Calculated properties

When AgNdTe2 [P3m1] (temperature: 300) is calculated with Boltzmann equation in PET-OMat, on a structure that the potential relaxed and DFT didn't, the fractional contribution of the wave-like channel to κph at T = 300 K from the BTE using a machine-learning potential (MLP) is 9.57 %, the proportion of heat-carrying phonon scattering due to 4-phonon interactions at 300 K (Peierls-Boltzmann equation, machine-learning force field) is 20.6 %, the phonon mean free path at which the normalized cumulative κL reaches 0.5 (BTE with an MLFF, T = 300 K) is 28.8 nm, the MLIP lattice thermal conductivity in the a direction at 300 K from the phonon BTE is 1.08 W/(m·K), the b-axis lattice thermal conductivity at 300 K (machine-learned interatomic potential, phonon BTE) is 1.08 W/(m·K) and the phonon thermal conductivity along the c axis at 300 K from the BTE with an ML potential is 0.67 W/(m·K). We ran PBEsol on the (21-30) surface of Mo4N3H [P63/mmc] and found that its E_surf is 2.22 J m-2.